Computed values

We ran HSE06 on r2SCAN geometries on a Zn atom (bonded to 4 O; 3.78 Å from the defect) at interstitial H (charge +1; as a hydroxyl; nearest metals Zn at 2.2 Å, In at 2.6 Å, Ga at 2.7 Å, In at 2.8 Å and Ga at 2.9 Å) in amorphous InGaZnO4 (remark: such values missed their lab check; a learned potential made the glass) and found that its quadrupole coupling C_Q of ⁶⁷Zn is -13.7 MHz.